diffusion of the O interstitial or interstitialcy along the (10-13) twin boundary in WC-type TaN by RPBE (remark: not checked against measurements) => migration barrier along [1-210] 1.86 eV, migration barrier along [30-3-2] 4.34 eV, excess migration barrier over bulk for the easiest direction -1.90 eV, migration barrier in the easiest direction minus the bulk's, plus the segregation energy -4.99 eV
tetragonal WSi2 (tungsten disilicide) (I4/mmm), vacancy-mediated migration of vanadium, substitutional on the W site, paired with V_W by PBEsol on r²SCAN geometries (remark: not checked against measurements; an upper bound; activation energies built on it missed their lab check) => migration barrier within the (001) plane 6.82 eV, upper limit on the migration energy for diffusion in all three dimensions 9.19 eV, highest saddle-point energy for solute jumps, relative to the most stable solute–vacancy pair 6.06 eV
diffusion of the interstitial N along the Σ5 (310)[001] symmetric tilt grain boundary in CsCl-type NiAl by GGA-PBEsol (remark: not checked against measurements) => migration barrier along [001] 0.37 eV, migration barrier along [1-30] 1.40 eV, excess migration barrier over bulk for the easiest direction -0.14 eV, migration barrier in the easiest direction minus the bulk's, plus the segregation energy -1.41 eV
diffusion of the pair of substitutional P and a vacancy on Si sites in bulk fluorite NiSi2 by RPBE (remark: not checked against measurements) => energy barrier for migration 1.28 eV
diffusion of the pair of substitutional Si and a vacancy on Hf sites in bulk monoclinic HfO2, charge -4 by r²SCAN (remark: this method missed its lab check; no finite-size charge correction) => energy barrier for migration 4.22 eV